[DFT-r2SCAN] barium titanium niobium oxide (Ba4Ti2Nb4O13) (space group Fmm2): modulus of rigidity = 80 GPa, tensile modulus = 202 GPa
[DFT-r2SCAN] CsSc6Se8 (space group P2/m): modulus of rigidity = 22 GPa, tensile modulus = 57 GPa
[DFT-r2SCAN] Fe-Co-Ga compound FeCo4Ga (space group C2/m): modulus of rigidity = 86 GPa, tensile modulus = 223 GPa
[DFT-r2SCAN] NaSn2I5 (space group Cmcm): modulus of rigidity = 5 GPa, tensile modulus = 13 GPa
[DFT-r2SCAN] Mn-Rh-Bi compound Mn2Rh3Bi (space group P-3m1): modulus of rigidity = 66 GPa, tensile modulus = 175 GPa
[r2SCAN+rVV10] potassium yttrium oxide (KY6O6) (space group I4/mmm): modulus of rigidity = 21 GPa, tensile modulus = 55 GPa
[DFT-r2SCAN] copper aluminum tantalum oxide (CuAl7Ta16O48) (space group Cmmm): modulus of rigidity = 121 GPa, tensile modulus = 310 GPa
[r2SCAN+rVV10] CaMgBiI (space group R-3m): modulus of rigidity = 13 GPa, tensile modulus = 33 GPa